Computed values

## amorphous In-Ga-Zn oxide (In:Ga:Zn = 4:2:3), Zn atom (neighbours O at 1.92, 1.94 and 1.96 Å; H at 1.70 Å; nearest metal Ga at 2.95 Å; 1.7 Å from the defect) at an O vacancy holding one H (charge -1; as H on metal; the missing O was bonded to 2 In and 1 Zn; nearest metals In at 1.7 Å, In at 2.1 Å, Zn at 2.1 Å, In at 3.4 Å and In at 3.5 Å)
DFT (r2SCAN) results
remark: such values missed their lab check; a learned potential made the glass; metals trap two of the electrons, and in HSE06 such forms are almost never as stable as charge +1
electric quadrupole interaction constant C_Q(⁶⁷Zn): 24.6 MHz
asymmetry parameter of the nuclear quadrupole interaction: 0.68

## clean Ge$_{0.875}$Sn$_{0.125}$(001)-(2×1) at the in-plane lattice constant of Ge (−1.9% strain), reaction SiH4(g) → SiH3* + H* (dissociative adsorption) at the two atoms of one dimer (bare Ge and bare Ge), lateral cell area of 2.56 nm²
transition-state theory on RPBE//r2SCAN+rVV10 results
remark: r2SCAN+rVV10 missed its lab check on barriers; one random arrangement of the alloy
base-10 logarithm of the per-site rate (s⁻¹, per free site) of barrier crossing from the gas at 1 Torr and 300 °C: -4.3
base-10 logarithm of the per-site rate (s⁻¹, per free site) of barrier crossing from the gas at 1 Torr and 400 °C: -3.2
base-10 logarithm of the per-site rate (s⁻¹, per free site) of barrier crossing from the gas at 1 Torr and 500 °C: -2.3

## Li$_{2}$MgIn (space group Fm-3m)
DFT (r2SCAN) results
lattice parameter along the a axis: 6.677 Å

## loss of one H atom from adsorbed AlHF to the surface, forming AlF* and H*, on Al-terminated RuAl(100)
harmonic transition-state theory on RPBE//rev-vdW-DF2 results
lg(k$_{fwd}$/s⁻¹) at 200 °C: 4.9
lg(k$_{fwd}$/s⁻¹) at 300 °C: 6.3
lg(k$_{fwd}$/s⁻¹) at 400 °C: 7.3
log10 of the reverse rate constant in s⁻¹ at 300 °C, per site at unit coverages: 10.1

## monoclinic hafnium oxide, defect pair of silicon on the hafnium site and nitrogen at an interstitial site (Si$_\text{Hf}$–N$_\text{i}$), global-minimum configuration found for each charge state
DFT (r2SCAN) results
remark: not checked against measurements
relaxation volume in charge state +1 with the Fermi level at the valence band maximum: 6.1 Å^3
relaxation volume of the defect with charge +1, electron chemical potential at the CBM: 7.0 Å^3
rate of change of the formation energy with equibiaxial tensile strain in (001), charge +1, Fermi level at the top of the valence band: 32 meV/%
dE_f/dε (uniaxial stress ∥ [100], tensile ε > 0, q = +1, E$_{F}$ = E$_{VBM}$): -63 meV/%

## gas-phase SnH$_{3}$(SiH$_{3}$) fragmentation yielding SnH$_{3}$ and SiH$_{3}$
ωB97M-V//ωB97X-D3(BJ) results
remark: not checked against measurements
BDE at 0 K: 2.85 eV

## hydroxylated m-ZrO$_{2}$(-111) surface (4.5 bridging OH/nm²), reaction O-H* + MoO2Cl2 → O-MoO2Cl* + HCl, slab cell with a surface area of 1.33 nm²
optB88-vdW//r2SCAN+rVV10 results
remark: r2SCAN+rVV10 missed its lab check on barriers; a higher saddle may lie on the way; the saddle covers only part of the step
apparent barrier (transition state vs. separated reactants): -1.86 eV

## gas-phase silyl group transfer between AlH(CH$_{3}$)$_{2}$ and SiH$_{2}$Cl$_{2}$ producing AlH(SiHCl$_{2}$)(CH$_{3}$) and CH$_{4}$
transition-state theory with Eckart tunneling on r2SCAN-D4//ωB97X-D3(BJ) results
remark: not checked against measurements
log₁₀[k$_{∞}$(100 °C)/(cm³ molec⁻¹ s⁻¹)]: -27.9
log₁₀[k$_{∞}$(200 °C)/(cm³ molec⁻¹ s⁻¹)]: -25.2
log₁₀[k$_{∞}$(300 °C)/(cm³ molec⁻¹ s⁻¹)]: -23.3
log₁₀[k$_{∞}$(400 °C)/(cm³ molec⁻¹ s⁻¹)]: -21.9

## cobalt disilicide (space group Fm-3m), freestanding 0.71-nm-thick (100)-oriented thin film, 5 atomic planes, Si termination on each side, ordered N adsorption on the top surface at 7.1 atoms nm⁻²
DFT (r2SCAN) results
optimized spacing between layers 1 and 2, counted from the top surface: 1.142 Å
optimized spacing between layers 2 and 3, counted from the top surface: 1.418 Å
optimized spacing between layers 3 and 4, counted from the top surface: 1.295 Å

## (La, Ta) co-doped monoclinic Hf$_{0.5}$Zr$_{0.5}$O$_{2}$ (P21/c) with 6.25% La and 6.25% Ta on the cation sites, unstressed, disorder represented by a single Hf$_{14}$Zr$_{14}$La$_{2}$Ta$_{2}$O$_{64}$ quasirandom cell
r2SCAN+rVV10 results
density: 8.014 g/cc
ω$_{eff}$ of the polar phonons: 330 cm⁻¹

## rock-salt TiN (space group Fm-3m), S migration by the vacancy mechanism, path: the lowest for long-range travel, on N's site, paired with a vacancy of N
DFT (PBEsol) results
remark: a rival form or path lies close; not checked against measurements
migration volume (positive if pressure raises the barrier): 2.9 Å^3
dE_m/dε for in-plane biaxial strain, (001) plane (ε > 0 in tension, min. over orientations): -336 meV/%
strain derivative of the migration barrier for biaxial strain in the (001) plane (tensile positive), maximum over orientations: 39 meV/%
lowest (signed) strain coefficient of the migration energy among orientations, under uniaxial tension along [100]: -140 meV/%
(∂E$_{m}$/∂ε)_max over orientations, uniaxial stress along [100], tension positive: 172 meV/%

## SiMe3(OH) adsorbed on bare α-Al2O3(0001), coverage 0.73 per nm², intact
r2SCAN+rVV10 results
remark: not checked against measurements; at best metastable, as a reacted form is lower in r2SCAN+rVV10
E$_{ad}$ (negative values indicate attraction to the surface): -1.89 eV

## amorphous ZrO2 between TiN(001) electrodes, mean line of the regular O atoms 3 to 5.5 Å from the metal in the amorphous ZrO2 in a stack
r2SCAN ΔSCF results
remark: one small model of the interface; the stack has a lower, rebuilt form; the oxide's binding energies are probably too high
O 1s core-level binding energy referenced to E$_{F}$ and calibrated against one experimental peak: 530.84 eV

## Σ61 (954)[-111] symmetric tilt grain boundary in fcc Rh
DFT (PBEsol) results
remark: not checked against measurements
W$_{sep}$ (work of separation): 4.24 J m⁻²

## wurtzite GaN with Sc on 8.33% of the cation sites, (0001) film at +1% biaxial strain, one quasi-random Ga44Sc4N48 cell
DFT (r2SCAN) results
remark: not checked against measurements
unit-cell edge length a: 3.245 Å
unit-cell dimension along the c axis: 5.168 Å

## c-boron nitride, zinc diffusing interstitially, path: the lowest for long-range travel, charge +2
DFT (PBEsol) results
remark: a rival form or path lies close; not checked against measurements
ΔP$_{min}$, lowest principal value of the transition-state elastic dipole tensor less the orientational average of the ground-state one (P > 0 for expansion): -7.6 eV
middle principal value of the elastic dipole difference between the transition state and the orientational average of the ground state, positive for expansion: -0.7 eV
ΔP$_{max}$, largest principal elastic dipole of the transition state after subtracting the orientation-averaged ground-state dipole (positive for dilatation of the crystal): 19.7 eV

## clean (111) surface of copper, C atom (in CO; bonded to O, and to Cu of the surface) of reacted Cr(CO)6 (split into C5CrO5 (on Cu) and CO (on Cu)), θ = 1.14 nm⁻²
r2SCAN ΔSCF on r2SCAN+rVV10 geometries results
remark: its lab check passed, but had no case like this; other products may be lower
C 1s core-level binding energy relative to E$_{F}$ (calibrated against one experimental peak): 286.17 eV

## intermediate of the gas-phase ligand exchange RhCp(CO)2 + AlCl3 → RhCl(CO)2 + AlCpCl2, in the singlet state, with the new bonds and those yet to be cleaved
ωB97X-D3(BJ) results
entropy minus the summed entropies of the isolated reactants, all at 1 bar and 298 K: -177.2 J/(mol K)
q$_{Hirshfeld}$ (first reactant fragment): 0.24 e

## (101) surface of α-cristobalite SiO$_{2}$ with a single-silanol density of 4.9 nm⁻², C atom (in a molecule with no bond to the surface; bonded to 2 H, O and C) of intact adsorbed EtOH, θ = 0.61 nm⁻²
r2SCAN on r2SCAN+rVV10 geometries results
C Bader charge (ground state): 0.48 e
Bader charge of C with the core hole (hole charge included): -0.59 e
ΔN$_{Bader}$ of the adsorbate (core-hole state minus ground state, overestimates charge transfer): 0.07

## InGaZnO$_{4}$ (amorphous, bare surface), intact adsorbed SiF4, θ = 0.86 nm⁻²
r2SCAN on r2SCAN+rVV10 geometries results
remark: one small patch, and a learned potential made the glass
change in vacuum level on adsorption (after minus before): 0.55 eV

## silicon (space group Fd-3m), sulfur interstitial at the 30° Shockley partial, Burgers vector 1/6⟨112⟩, line along ⟨110⟩, glide plane (111), core structure: glide set, with its core atoms paired along the line, one defect per 15.4 Å of line
DFT (r2SCAN) results
remark: this method missed its lab check
binding energy to the dislocation in charge state 0 (positive = attractive): 1.82 eV

## polar orthorhombic (Pca21) ZrO2 with Mg on 3.12% of the cation sites and compensating vacancies on 1.56% of the O sites, clamped to the polar phase's (001) plane at -3% biaxial strain, in its own lowest orientation, one quasi-random Zr31MgO63 cell
HSE06 on r2SCAN+rVV10 geometries results
remark: not checked against measurements
highest occupied energy level vs. that of the ferroelectric Pca2_1 film, aligned on the anions: -0.10 eV
conduction band minimum relative to that of the polar Pca21 film (aligned at the anions): -0.09 eV

## tungsten diphosphide (space group C2/m), r²SCAN geometry, b < c < a setting
LAK + Boltzmann transport with a constant mean free path results
remark: the same calculation in r2SCAN missed its lab check; so anisotropic that a polycrystal's value can lie far from the mean
effective carrier density derived from the magnitude of the averaged Hall coefficient at 295 K: 2.04 ×10²² cm⁻³
Hall mobility per nanometre of carrier mean free path (T = 295 K): 1.11 cm²/(V s)

## gas-phase ion-pair formation e⁻ + Cu(NH2)(acac) → Cu(acac)⁺ + NH2⁻ + e⁻, acac: acetylacetonato
PBE0-D3(BJ)//ωB97X-D3(BJ) results
remark: not checked against measurements
thermochemical threshold at 0 K: 9.42 eV